Simulation summary

anatase-type TiO2 with a clean exposed (101) plane, ordered monolayer of the carboxylic acid C7HF5O2 (R-COOH → RCOO* + H*, R = pentafluorophenyl, H* on a surface anion), Γ = 2.58 molecules nm⁻², 1/cell
functional: BEEF-vdW on rev-vdW-DF2 geometries
remark: not checked against measurements
grafting energy per molecule from the vapour onto the ungrafted surface (favourable when negative): -1.32 eV

bare WC(0001), ending in W, ordered monolayer of the phosphonic acid C4H11O3P (R-PO(OH)2 → RPO3H* + ½ H2, R = butyl), Γ = 3.9 molecules nm⁻², 2/cell
functional: r2SCAN+rVV10 on rev-vdW-DF2 geometries
remark: not checked against measurements
grafting energy per molecule from the vapour onto the ungrafted surface (favourable when negative): -3.06 eV
substrate workfunction (WF) before SAM deposition: 5.15 eV